First-principles data

amorphous indium zinc oxide with an atomic In:Zn ratio of 1:5, Zn atom (bonded to 4 O; 3.39 Å from the defect) at an O vacancy holding one H (charge +1; as H on metal; the missing O was bonded to 2 In and 2 Zn; nearest metals Zn at 2.0 Å, Zn at 2.0 Å, In at 2.2 Å, In at 2.9 Å and Zn at 3.2 Å)
functional: r2SCAN
remark: not checked against measurements; a learned potential made the glass; without the cell's charged background, about 0.2 eV higher per unit of positive charge; with the core hole its sign may differ
Zn 1s binding energy shift in the initial-state approximation, relative to the Zn mean in the pristine film: -0.11 eV
initial-state Zn 1s core-level binding energy shift relative to the same atom in the defect-free structure: 0.00 eV

β-Si3N4(0001) surface with 6.0 NH2 and 6.0 NH groups per nm², etch step (*N)2(*NH)Si(NH2) + HCl(g) → (*N)2(*NH)SiCl + NH3(g) (HCl replacing NH2), cell area 1.50 nm²
functional: r2SCAN+rVV10
remark: not checked against measurements
reaction energy from the separated reactants to the separated products: -0.46 eV
final-state energy before desorption, relative to the separated reactants: -0.73 eV
product desorption energy: 0.27 eV

amorphous InGaZnO4, O atom (of a hydroxyl; neighbours In at 2.21 Å (which has 6 O), In at 2.22 Å (6 O), Ga at 2.23 Å (5 O); H at 0.965 Å; 0.96 Å from the defect) at interstitial H (charge +1; as a hydroxyl; nearest metals Ga at 2.6 Å, In at 2.7 Å, In at 2.7 Å, Ga at 3.0 Å and Zn at 3.4 Å)
functional: r2SCAN
remark: such values missed their lab check; a learned potential made the glass; includes a lasting rearrangement of the glass
¹⁷O quadrupole coupling C_Q (eQV_zz/h): -6.68 MHz
quadrupolar asymmetry parameter η_Q: 0.33

HCO on Rh(211) with 1.7 hfac nm⁻² preadsorbed, 1.78 nm² cell, hfac: hexafluoroacetylacetonate
functional: RPBE//rev-vdW-DF2
remark: the same calculation in rev-vdW-DF2 missed its lab check on clean surfaces; the layer has a lower arrangement that the search missed; the search may have missed a lower arrangement of the layer; the clean surface's cell may differ in width
ΔE_ads relative to the clean surface (positive = weaker adsorption): -0.38 eV

a-InGaZnO (In:Ga:Zn = 1:1:2), O atom (neighbours Ga at 1.88 Å (which has 3 O), Ga at 1.88 Å (4 O), In at 2.17 Å (4 O); 5.83 Å from the defect) at an O vacancy (charge +1; the missing O was bonded to 2 Ga and 1 Zn; nearest metals Ga at 1.9 Å, Zn at 2.3 Å, Ga at 2.4 Å, Zn at 3.1 Å and Ga at 3.5 Å)
functional: LAK on r2SCAN geometries
remark: not checked against measurements; a learned potential made the glass; this form is never the stable one in HSE06
A_iso(¹⁷O): -105 MHz
smallest-magnitude ¹⁷O A-tensor principal component: -96.0 MHz
¹⁷O hyperfine tensor eigenvalue of second-largest magnitude: -96.0 MHz
largest-magnitude ¹⁷O A-tensor principal component: -124 MHz

the reaction Ni(CO)* → Ni* + CO* on Al/Ni-terminated NiAl(110) precovered with 4.3 Al(CH3) per nm², 0.94 nm² cell
functional: harmonic transition-state theory on RPBE//rev-vdW-DF2
remark: the barrier may be too high, as the path starts above the reactants' lowest state
log10 k_fwd (s⁻¹) at 200 °C: -7.0
log10 k_fwd (s⁻¹) at 300 °C: -3.5
log10 k_fwd (s⁻¹) at 400 °C: -1.1
300 °C reverse rate constant per site at unit coverages, log10(k/s⁻¹): 1.5

amorphous ZrO2, one triplet O2 molecule, at one cell's lowest site, centred 2.26 Å from the nearest atom of the undisturbed glass, closest contact O to O 2.31 Å
functional: r2SCAN on r2SCAN+rVV10 geometries
remark: not checked against measurements; a learned potential made the glass; the search can miss sites where the gas takes an electron or reacts
energy of solution from the gas phase (negative if energetically favourable): 0.97 eV

substitutional nitrogen (N_O) near the interface in an amorphous Al2O3-on-InGaZnO4 stack, both layers amorphous, layer: amorphous Al2O3, distance from interface 2: 1.4 Å, bonded atoms: 3 Al
functional: HSE06
remark: one site in one model
total spin magnetisation in charge state +3: 0.00 μB
shortest bond distance from the N atom, to a neighbouring O, charge state +3: 1.432 angstrom
Q(N) from IAO analysis, charge state +3: -0.20 e

gas-phase ion-pair formation e⁻ + Ru(vtms)(CO)4 → Ru(vtms)(CO)3⁻ (rearranged) + CO⁺ + e⁻, vtms: vinyltrimethylsilane
functional: ωB97M-V//ωB97X-D3(BJ)
remark: not checked against measurements
0 K thermochemical limit for the reaction: 13.82 eV

interstitial H close to the interface of HfO2 on the In-terminated (001) surface of InAs, 4.7 Å into the amorphous HfO2 from interface 2, the lower cation-terminated (001) face of InAs against HfO2, bonded to 1 O at charge +1, bonded to 2 Hf at charge -1, Fermi level at the VBM of InAs, against H2 molecules
functional: HISS
remark: one site in one model; not checked against measurements
formation energy, charge state +1: -0.69 eV
formation energy, charge state 0: 2.38 eV
formation energy, charge state -1: 2.00 eV

ZrO2 (polar orthorhombic, No. 29) doped with Ta on 6.25% of cation sites and N on 3.12% of anion sites, fully relaxed, one Zr30Ta2O62N2 SQS, uniform shift-across (SA) switching path through Pbcm, O passing through the cation planes
functional: r2SCAN+rVV10
remark: this method missed its lab check; real films switch at far lower fields
E_c,int from the path's maximum slope, forward direction: 14.0 MV/cm
intrinsic E_c from the steepest slope of the path (backward): 13.6 MV/cm

product complex for the gas-phase ligand-exchange reaction TaH2(CH3O)3 + SiH4 → TaH3(CH3O)2 + SiH3OCH3, multiplicity = 1
functional: PW6B95-D3(BJ)//ωB97X-D3(BJ)
remark: not checked against measurements
relative enthalpy at 298 K (vs. separated reactants): 18.4 kJ/mol

reaction AlH(Cp)* → AlH* + (Cp)* on Al/Cu-terminated θ-CuAl2(101)
functional: rev-vdW-DF2
remark: this method puts whole depositions too far uphill
Δ_rE for separately adsorbed species: 0.23 eV

zinc-blende Si0.5Ge0.5 (No. 216), substitutional osmium impurity at the silicon site, an ordered alloy, charge 0, atom: Ge with 1 Os at 2.38 Å and 3 Si at 2.41 to 2.42 Å, 2.4 Å from the defect
functional: r2SCAN
remark: metastable, as the same atoms form a lower defect
QTAIM atomic charge of Ge in the ground state: -0.10 e
change in Ge Bader charge relative to the perfect crystal: 0.25 e

decomposition of adsorbed SiCl2N(CH3)2 to adsorbed N(CH3)2 and adsorbed SiCl2 on Si/Ti-terminated Ti5Si3(0001)
functional: RPBE//rev-vdW-DF2
remark: not checked against measurements; the program warned about an electronic state
Δ_rE for separately adsorbed species: 0.01 eV

α-cristobalite SiO2(101) surface with 4.9 single silanol groups per nm², C atom (in C2H7NOSb; bonded to 3 H and N; C-N 1.47 Å) of the adsorbed product of the step O-Sb(NMe2)2* + H2O → O-Sb(NMe2)(OH)* + HNMe2 (earlier: Sb(NMe2)3 binds at O-H and loses NMe2 as HNMe2), θ = 0.61 nm⁻²
functional: PBEsol ΔSCF on r2SCAN+rVV10 geometries
remark: its lab check passed, but had no case like this; the product may have lower forms; less sure, as electrons probably drifted into a level that the hole pulls down
C 1s binding energy (referenced to the vacuum level of the adsorbate-free surface, calibrated to one measured line): 291.91 eV